Calculated properties

- Pb3ZnTe4 (lead zinc telluride) [#215]: PET-OMat-S (machine-learned potential) volume 43.6 Å³ per atom